First-principles data

[optPBE-vdW] Ag2CaSe4 in I4_1/a, tetragonal: volume = 25.6 Å³ per atom
[PET-OMat-S (machine-learned potential)] Rh2MgCaSi2 in P-3m1, trigonal: volume = 17.8 Å³ per atom
[r2SCAN+D3(BJ)] CuNCO in P2_1/m, monoclinic, -1.5% biaxial strain in the (001) plane: volume = 12.7 Å³ per atom
[PBEsol] LuCo in Cmcm: volume = 17.8 Å³ per atom
[PBEsol] Rh10MoV in Imm2, orthorhombic: volume = 13.5 Å³ per atom
[HSE06] PbSi5Ge6 in P3m1, trigonal, at 0.5 GPa: volume = 22.7 Å³ per atom
[HSE06] Pd2Cu7La3 in R-3m, rhombohedral: volume = 17.9 Å³ per atom
[BEEF-vdW] BiSnAu in I4mm, tetragonal: volume = 26.7 Å³ per atom
[r2SCAN] La4AsTe3 in Cmmm, orthorhombic: volume = 33.2 Å³ per atom
[WC] aluminum monotelluride in Fm-3m, cubic: volume = 24.9 Å³ per atom
[BEEF-vdW] Y2LaCaTe4 in P2/m, monoclinic: volume = 31.7 Å³ per atom
[PBEsol] Zr2RuGe2 in P4/mbm, -0.5% uniaxial strain along [110]: volume = 17.1 Å³ per atom